scandium orthotantalate [P-4m2]
functional: HSE06
calculated band gap: 4.06 eV

CoNi7Ge4Si4 [Pm], (010) in-plane biaxial strain of +2%, no out-of-plane cell relaxation
functional: LDA
density of states within about 0.4 eV of the Fermi level: 0.336 states/eV per atom

germanium(II) sulfide [R3m]
functional: PBEsol0
remark: doubtful: the step to a band edge, which was taken from another method's bands, may not hold here
calculated band gap: 0.76 eV
observed: GeS (Pnma): band gap = 1.8 eV (300 K)

Nb3Mo2N5 [C2/m]
functional: RPBE
remark: doubtful: it includes the strain energy of another functional's geometry
formation energy: -0.67 eV per atom

Nb5N6 [P63/mcm], +1% biaxial strain in the (11-20) plane
functional: r2SCAN
strain normal to the (11-20) plane: -0.651 %

CoAl [P213], on the lattice of CoSi
functional: PBE
density of states within about 0.2 eV of the Fermi level: 0.670 states/eV per atom

BaZnPF [P4/nmm]
functional: GW (G0W0@PBEsol)
calculated smallest direct gap: 1.186 eV

ordered Zr0.5Hf0.5O2 [Pmmn]
functional: SevenNet-l3i5 (machine-learned potential)
volume: 11.5 Å³ per atom

Li2TaOsO6 [R3]
functional: PBEsol
formation energy: -2.04 eV per atom

PtPdS4, ultrathin sheet, biaxial strain ε∥ = -1.5%
functional: PBEsol
remark: doubtful
hole mass (harmonic mean over directions): 2.377 m_e

CaMn3Si4O12 [Im-3]
functional: PBE+U
volume: 9.1 Å³ per atom

ordered Hf0.25Zr0.75C [Pm-3m], uniaxially strained by -1% along [111]
functional: LAK
calculated band gap: 0.00 eV

AlInO3 [R3c]
functional: PBEsol
mean electron effective mass: 0.28 electron masses

RuCoSi4 [P4/mmm]
functional: PBE
lattice constant a: 3.740 Å
lattice constant c: 5.964 Å
density: 5.420 g/cm³
mean distance to the nearest neighbour: 2.336 Å

ordered InSe0.5S0.5 [R3m]
functional: PET-OMat-S+D3(BJ) (machine-learned potential)
bulk modulus: 29 GPa

ordered AlP0.2As0.8 [R3m]
functional: PBEsol
hole mass (harmonic mean over directions): 0.273 m_e

TiPt2NiSi4 [Pm]
functional: PBE
density of states within about 0.2 eV of the Fermi level: 0.574 states/eV per atom

NaNbSe2 [P6_3/mmc]
functional: PBEsol
remark: without LO-TO splitting
highest zone-center phonon frequency: 315 cm⁻¹

Eu5BGe3 [P6_3/mcm]
functional: PBE+U
volume: 28.2 Å³ per atom

Ba3Ti2NbO9 [Cmmm]
functional: optB88-vdW
calculated band gap: 0.00 eV

Co3Pt3Fe2 [R3m]
functional: MACE-MPA-0 (machine-learned potential)
remark: without LO-TO splitting
highest zone-center phonon frequency: 220 cm⁻¹

YScV2O6 [P-3m1]
functional: MACE-MPA-0 (machine-learned potential)
remark: without LO-TO splitting
highest zone-center phonon frequency: 582 cm⁻¹

ordered Ge0.375Si0.625 [Cmm2], under uniaxial strain of +1.6% in the [010] direction, other dimensions fixed
functional: PBE0@PBE
calculated band gap: 1.50 eV

LuNbO4 [P-4m2]
functional: r2SCAN
remark: doubtful
mean electron effective mass: 0.67 electron masses